{"compound": "monoclinic InGaZnO4", "space_group": "#10", "system": "F_i–H_i center, Ga and Zn ordered in rows, charge +1, spin 1/2, about C1 symmetry, nucleus: O with 1 Ga at 1.91 Å and 2 Zn at 2.01 to 2.02 Å, with the most spin", "method": "hybrid DFT (HSE06)", "remark": "a lower, rearranged state exists", "isotropic ¹⁷O hyperfine coupling a [MHz]": -59.5, "axial ¹⁷O hyperfine coupling b (A∥ = a + 2b) [MHz]": -95.3, "quadrupole coupling eQVzz/h of ¹⁷O [MHz]": -8.33, "field-gradient asymmetry η": 0.20, "net spin on the atom (in its Voronoi cell) [electrons]": 0.591, "net s spin on the atom (in its PAW sphere) [electrons]": 0.012}
{"compound": "amorphous SiO2 with 4.1 OH per nm²", "system": "MoO2Cl2 adsorbed on a full inhibitor layer of butyltrihydroxysilane (bound by Si(nBu)(OH)3 + H* → SiC4H11O2* + H2O; 2.8 per nm²), less one molecule per cell,, 1.45 nm² cell", "method": "transition-state theory on optB88-vdW//r2SCAN+rVV10", "remark": "not checked against measurements; one patch of a glass that a learned potential made; the slab has a lower form; with estimated vibrations", "Arrhenius activation energy of molecular desorption (400 °C) [eV]": 1.06, "log10 of the rate constant of molecular desorption in s⁻¹ (250 °C)": 8.2, "log10 of the rate constant of molecular desorption in s⁻¹ (400 °C)": 10.5, "log10 of the rate constant of molecular desorption in s⁻¹ (550 °C)": 12.0}